Calculated properties

r2SCAN meta-GGA predicts that the (0 1 0) face of orthorhombic Ba5ZrN4F2 (space group Amm2) (F termination above 2 Ba) (remark: The ionisation energy lies outside the usual range, so it may be wrong) has a shift of the outer F atoms toward the vacuum, relative to the slab midplane of -0.78 angstrom.